First-principles data

MS-B86bl gives Nb<sub>2</sub>Pd (space group P4/nmm, no. 129) a N(E) within ~0.2 eV of E<sub>F</sub> of 0.808 states/eV per atom.

LDA+U predicts that FeNbF<sub>6</sub> (space group Fm-3m, no. 225) has a N(E) within ~0.2 eV of E<sub>F</sub> of 0.594 states/eV per atom, a near-E<sub>F</sub> spin polarization of -100 % and a maximum spin magnetic moment on a single atom of 3.837 Bohr magnetons.

hybrid DFT (HSE06) predicts that AgPtCu (space group P4/nmm, no. 129) (using the CoPtCu cell parameters) has a N(E) within ~0.2 eV of E<sub>F</sub> of 0.247 states/eV per atom.

WC gives Y<sub>3</sub>HfN<sub>4</sub> (space group Cmmm, no. 65) a N(E) within ~0.2 eV of E<sub>F</sub> of 0.140 states/eV per atom.

DFT-PBEsol predicts that TaTiSi2 (space group Pmn21) has a N(E) within ~0.2 eV of E<sub>F</sub> of 0.503 states/eV per atom, a Hill shear modulus of 106.2 GPa, a VRH Young's modulus of 267.1 GPa, an isotropic Poisson ratio (VRH) of 0.257, a longitudinal sound speed in the polycrystalline material of 6.351 km s⁻¹ and a transverse elastic wave velocity in the polycrystal of 3.632 km s⁻¹.

optB88-vdW predicts that TaSi2 (space group Fddd) (+6.75% shear strain between [100] and [001]) has a N(E) within ~0.2 eV of E<sub>F</sub> of 0.294 states/eV per atom.

WC+SOC gives NiAgIn<sub>4</sub> (space group P4/mmm, no. 123) a N(E) within ~0.2 eV of E<sub>F</sub> of 0.392 states/eV per atom.

rVV10 predicts that cobalt monosilicide (space group Pnma, no. 62) has a N(E) within ~0.2 eV of E<sub>F</sub> of 0.532 states/eV per atom.